Computed values

DFT-PBEsol gives MgZn2-type KAu2 (remark: doubtful: it includes the strain energy of another functional's geometry) a formation energy of -0.22 eV/atom. DFT-PBE gives ordered Cs0.5K0.5Br(11-20) surface in R-3m, no. 166 (film thickness 7.4 Å) a surface energy of 0.18 J/m2.